First-principles data

- NaPaAs2 in No. 166: r²SCAN+rVV10 mean electron effective mass 5.20 electron masses
- Tl2Mg2Mo3O12 in P213: r2SCAN mean electron effective mass 17.00 electron masses
- AgAuIn2S4 in No. 121: r²SCAN+rVV10 mean electron effective mass 0.07 electron masses
- gamma-Ca2SiO4 in Pnma: r2SCAN mean electron effective mass 0.60 electron masses
- Mn3Sn(PO4)6 in No. 1: r²SCAN+U mean electron effective mass 32.00 electron masses
- Dy2(SO3)2(SO4)·2H2O in No. 15: r2SCAN mean electron effective mass 2.70 electron masses
- TiMnIrSi in F-43m: r2SCAN mean electron effective mass 0.49 electron masses
- LiTlO in No. 59: r²SCAN+rVV10 mean electron effective mass 0.45 electron masses
- CaRh2O4 in Pnma: r2SCAN mean electron effective mass 1.10 electron masses
- MnGa2Br8 in C2/m: r²SCAN+U+rVV10 mean electron effective mass 0.53 electron masses
- C8H5F6NO4S2 in No. 43: r²SCAN+rVV10 mean electron effective mass 5.20 electron masses
- KPuO(AsO4) in No. 15: r2SCAN mean electron effective mass 4.40 electron masses